Within r2SCAN, CoNi3Si8 in Pm-3m (at 600 K) is found to have a phonon frequency below which 50% of the heat is carried of 143 cm-1 and a phonon frequency below which 90% of the heat is carried of 310 cm-1. Within r2SCAN, Bi2 Mg1 S4 in C2/m, monoclinic (temperature: 300 K) is found to have a phonon frequency below which 50% of the heat is carried of 38 cm-1 and a phonon frequency below which 90% of the heat is carried of 146 cm-1. Within r2SCAN, B1 I1 N2 Sr2 in P2$_{1}$/m, monoclinic (temperature: 600 K) is found to have a phonon frequency below which 50% of the heat is carried of 40 cm-1 and a phonon frequency below which 90% of the heat is carried of 133 cm-1. langasite-type Ba$_{3}$Ga$_{3}$TaSi$_{2}$O$_{14}$ (temperature: 600 K) was studied in r2SCAN, where its phonon frequency below which 50% of the heat is carried equals 45 cm-1 and its phonon frequency below which 90% of the heat is carried equals 170 cm-1. Within r2SCAN, Ag2 Al2 S3 Se1 in C2, monoclinic (temperature: 300 K) is found to have a phonon frequency below which 50% of the heat is carried of 36 cm-1 and a phonon frequency below which 90% of the heat is carried of 223 cm-1. Within r²SCAN+U, F4 Mg1 Mn1 in P2$_{1}$/c, monoclinic (temperature: 300 K) is found to have a phonon frequency below which 50% of the heat is carried of 82 cm-1 and a phonon frequency below which 90% of the heat is carried of 244 cm-1. Within r2SCAN, S3 Sn1 Sr1 in Cmcm, orthorhombic (temperature: 600 K) is found to have a phonon frequency below which 50% of the heat is carried of 51 cm-1 and a phonon frequency below which 90% of the heat is carried of 146 cm-1. Within r2SCAN, O8 Sr3 Ta2 in C2/c, monoclinic (temperature: 600 K) is found to have a phonon frequency below which 50% of the heat is carried of 43 cm-1 and a phonon frequency below which 90% of the heat is carried of 143 cm-1. Within r2SCAN, spinel Lu$_{2}$MgS$_{4}$ (temperature: 300 K) is found to have a phonon frequency below which 50% of the heat is carried of 37 cm-1 and a phonon frequency below which 90% of the heat is carried of 83 cm-1. Within r²SCAN+U, Cu1 Ni9 O10 in P-1, triclinic (temperature: 300 K) is found to have a phonon frequency below which 50% of the heat is carried of 93 cm-1 and a phonon frequency below which 90% of the heat is carried of 220 cm-1. Within r²SCAN+rVV10, Lu1 Rb1 S2 in R-3m, rhombohedral (temperature: 300 K) is found to have a phonon frequency below which 50% of the heat is carried of 59 cm-1 and a phonon frequency below which 90% of the heat is carried of 106 cm-1. Fe1 S1 Te1 in Pmn2$_{1}$, orthorhombic (temperature: 300 K) was studied in r2SCAN, where its phonon frequency below which 50% of the heat is carried equals 78 cm-1 and its phonon frequency below which 90% of the heat is carried equals 158 cm-1. Ba2 Ge1 N2 in Cmce, orthorhombic (temperature: 300 K) was studied in r2SCAN, where its phonon frequency below which 50% of the heat is carried equals 39 cm-1 and its phonon frequency below which 90% of the heat is carried equals 202 cm-1. Hf1 La2 O6 Sr1 in R3, rhombohedral (temperature: 300 K) was studied in r2SCAN, where its phonon frequency below which 50% of the heat is carried equals 45 cm-1 and its phonon frequency below which 90% of the heat is carried equals 126 cm-1. Within r2SCAN, As1 Co1 Hf1 in F-43m, cubic (temperature: 600 K) is found to have a phonon frequency below which 50% of the heat is carried of 74 cm-1 and a phonon frequency below which 90% of the heat is carried of 192 cm-1. Within r²SCAN+U, Mn1 O4 Ta1 in C2/m, monoclinic (temperature: 600 K) is found to have a phonon frequency below which 50% of the heat is carried of 65 cm-1 and a phonon frequency below which 90% of the heat is carried of 257 cm-1. VS in P63/mmc (at 600 K) was studied in r2SCAN, where its phonon frequency below which 50% of the heat is carried equals 87 cm-1 and its phonon frequency below which 90% of the heat is carried equals 188 cm-1. Within r2SCAN, ZnTiNb2O8 in P2 (at 300 K) is found to have a phonon frequency below which 50% of the heat is carried of 69 cm-1 and a phonon frequency below which 90% of the heat is carried of 253 cm-1. Al1 Bi1 S3 in P2$_{1}$/c, monoclinic (temperature: 600 K) was studied in r²SCAN+rVV10, where its phonon frequency below which 50% of the heat is carried equals 29 cm-1 and its phonon frequency below which 90% of the heat is carried equals 130 cm-1. K2NiF4-type Ca2SiO4 in I4/mmm (at 300 K) was studied in r2SCAN, where its phonon frequency below which 50% of the heat is carried equals 133 cm-1 and its phonon frequency below which 90% of the heat is carried equals 409 cm-1. Ca1 Cu1 Mg30 O32 in P4/mmm, tetragonal (temperature: 300 K) was studied in r2SCAN, where its phonon frequency below which 50% of the heat is carried equals 70 cm-1 and its phonon frequency below which 90% of the heat is carried equals 262 cm-1. As2 F12 Pd1 in P-1, triclinic (temperature: 300 K) was studied in r²SCAN+rVV10, where its phonon frequency below which 50% of the heat is carried equals 41 cm-1 and its phonon frequency below which 90% of the heat is carried equals 169 cm-1. Ba2 Cr3 O7 Y1 in Pmmm, orthorhombic (temperature: 600 K) was studied in r²SCAN+U, where its phonon frequency below which 50% of the heat is carried equals 80 cm-1 and its phonon frequency below which 90% of the heat is carried equals 366 cm-1. Within r2SCAN, Cu1 Hf1 K1 S1 Se2 in Cmcm, orthorhombic (temperature: 300 K) is found to have a phonon frequency below which 50% of the heat is carried of 50 cm-1 and a phonon frequency below which 90% of the heat is carried of 113 cm-1.